First-principles data

| Compound | Space group | Case | Theory | Result |
|---|---|---|---|---|
| Ag6TaNbTe8 | P-4m2 | Ni(Ag) defect (site 1 of 3), 1 in 12 | DFT-HSE06 | total spin magnetic moment of the cell 1 Bohr magnetons; largest local magnetic moment (spin contribution) 0.909 Bohr magnetons |
| Ba3ZrFe2O9 | P-3m1 | Ca substituting for Ba (site 2 of 2), 1 in 9 | WC | total spin magnetic moment of the cell 24 Bohr magnetons |
| NaBiF6 | R-3 | F(i) (q = 0) defect, 32-atom cell | DFT-r2SCAN | total spin magnetic moment of the cell 1 Bohr magnetons; largest local magnetic moment (spin contribution) 0.541 Bohr magnetons |
| β-SeO2 | Pmc2_1 | Fe(Se) defect (site 1 of 2), 25% Fe | r2SCAN+rVV10 | total spin magnetic moment of the cell 4 Bohr magnetons; largest local magnetic moment (spin contribution) 2.970 Bohr magnetons |